Calculated properties

According to r2SCAN, the (101) surface of NiFe2O4 (I-42d) (remark: may be polar) has a surface formation energy of 1.67 J/m2.
According to r2SCAN, the PmAlO₃ (12-32) surface (R-3c, No. 167) has a surface formation energy of 1.66 J/m2.
At the r2SCAN level, the Al₃F₁₁ (110) surface (C2/c, No. 15) shows a surface formation energy of 0.86 J/m2.
According to r2SCAN, the NaZr₂Nb₂Ge₂O (001) surface (P4/nmm, No. 129) has a surface formation energy of 0.49 J/m2.
According to r2SCAN, the (001) surface of DySbO3 (Pnma) has a surface formation energy of 0.39 J/m2.
According to r2SCAN, the ordered In₀.₅Ga₀.₅Te (0001) surface (R3m, No. 160) has a surface formation energy of 0.03 J/m2.
At the r2SCAN level, the ζ′-Ag₂Ga (11-21) surface (another termination) shows a surface formation energy of 0.85 J/m2.
At the r2SCAN level, the (10-17) surface of CoZr2N2Se2 (R-3m) shows a surface formation energy of 0.87 J/m2.
According to r2SCAN, the ZrSn₂ (010) surface (Fddd, No. 70) has a surface formation energy of 1.11 J/m2.
At the r2SCAN level, the VZn₃Ga₃ (10-11) surface (R-3m, No. 166) shows a surface formation energy of 1.16 J/m2.
According to r2SCAN, the hexagonal manganese arsenide (10-12) surface has a surface formation energy of 0.83 J/m2.
At the r2SCAN level, the HgCdTa₂O₇ (101) surface (Imma, No. 74) shows a surface formation energy of 1.08 J/m2.
According to r2SCAN, the Zn₇Be₂₄GeTe₃₂ (010) surface (Cm, No. 8) has a surface formation energy of 0.33 J/m2.
At the r2SCAN level, the B3 aluminum antimonide (100) surface shows a surface formation energy of 0.88 J/m2.
At the r2SCAN level, the Y₃As₅O₁₂ (21-31) surface (R3, No. 146) shows a surface formation energy of 0.77 J/m2.
According to r²SCAN+rVV10, the GdCd₇Zn₈GeTe₇Se₈ (01-18) surface (R3m, No. 160) has a surface formation energy of 0.49 J/m2.
According to r2SCAN, the β-silver orthovanadate (101) surface has a surface formation energy of 0.45 J/m2.
According to r²SCAN+rVV10, the (11-20) facet of SiI₂ (silicon diiodide) (P6₃/m, No. 176) has a surface formation energy of 0.06 J/m2.
At the r2SCAN level, the (120) surface of ZnBeAlPN4 (P21/c) shows a surface formation energy of 1.74 J/m2.
At the r2SCAN level, the LiSr₄SiS₄ (001) surface (Pban, No. 50) shows a surface formation energy of 0.32 J/m2.
At the r2SCAN level, the Sn₉Bi₆OSe₂ (010) surface (Cm, No. 8) (remark: perhaps lowered by a distortion) shows a surface formation energy of 0.31 J/m2.
At the r2SCAN level, the (11-23) surface of Ni3RhSe8 (R-3) shows a surface formation energy of 0.57 J/m2.
At the r2SCAN level, the Sc₂Re₃Os (11-20) surface (P6₃/mmc, No. 194) shows a surface formation energy of 2.71 J/m2.
According to r2SCAN, the Mo₃Zn (100) surface (Pm-3n, No. 223) has a surface formation energy of 2.81 J/m2.
According to r2SCAN, the NbPd₂ (103) surface (I4/mmm, No. 139) has a surface formation energy of 2.28 J/m2.
According to r2SCAN, the Y₇MoSi₈O₂₈ (110) surface (P1, No. 1) has a surface formation energy of 1.20 J/m2.
According to r2SCAN, the ScTi₂GeN₂ (10-10) surface (P6₃/mmc, No. 194) has a surface formation energy of 1.49 J/m2.
According to r2SCAN, the (110) facet of alpha-domeykite (tricopper arsenide) has a surface formation energy of 0.82 J/m2.
According to r2SCAN, the TiGe₂O₆ (100) surface (Pbcn, No. 60) has a surface formation energy of 1.26 J/m2.
At the r2SCAN level, the ScCuSn (111) surface (F-43m, No. 216) shows a surface formation energy of 1.57 J/m2.
According to r²SCAN+rVV10, the Mg₂Rh (001) surface (I4/mmm, No. 139) has a surface formation energy of 0.70 J/m2.
According to r2SCAN, the Hf₂TaW₃ (11-22) surface (P-3m1, No. 164) has a surface formation energy of 2.63 J/m2.